Simulation summary

Within SevenNet-l3i5 (machine-learned potential), Cs5AuO2Se (space group P4/mmm) (remark: without LO-TO splitting) is found to have a highest Γ-point phonon frequency of 534 1/cm.